| Crystal | Case | Theory | Remark | C_Q(⁷¹Ga) [MHz] |
|---|---|---|---|---|
| reduced-density amorphous InGaZnO4 (ρ = 4.75 g cm⁻³) | Ga atom (bonded to 4 O at 1.82 to 1.87 Å) (the lower in coupling of 2 such), defect-free, quenched sample 3 | LAK on r²SCAN geometries | such values missed their lab check; a learned potential made the glass | 8.7 |